hexagonal ErSi2: theory against experiment

Lattice constant a: calculated: LDA 4.021 Å; PBE+D3 4.047 Å; r2SCAN0 4.039 Å; optB88-vdW 4.102 Å; r2SCAN 4.052 Å; PBE0 4.049 Å; revPBE+D3 4.027 Å; r2SCANh 4.034 Å; r2SCAN+rVV10 4.047 Å; HSE06 4.051 Å; vdW-DF3-opt2 4.081 Å; PBEsol 4.025 Å; revTPSS 4.054 Å; PBE 4.09 Å | lab: 3.78 Å (hexagonal); 3.799 Å (AlB2 type); 3.79 Å (AlB2 type)
Density: calculated: PBEsol 6.953 g/cm³; r2SCAN 6.69 g/cm³ | lab: 7.31 g/cm³ (X-ray density); 7.257 g/cm³ (X-ray)
Lattice constant c: calculated: vdW-DF-cx 3.81 Å; HSE06 3.897 Å; revPBE+D3 3.772 Å; r2SCAN+D3 3.866 Å; optB86b-vdW 3.834 Å; r2SCAN+rVV10 3.876 Å; PBE 3.873 Å; PBEsol 3.803 Å; PBE0 3.888 Å; revPBE 3.904 Å; LDA 3.767 Å; RPBE 3.916 Å; r2SCAN 3.898 Å; B3LYP 3.98 Å | lab: 4.09 Å (hexagonal, AlB2 type, Si-deficient, also given as ErSi1.7); 4.085 Å (AlB2 type); 4.089 Å (AlB2 type)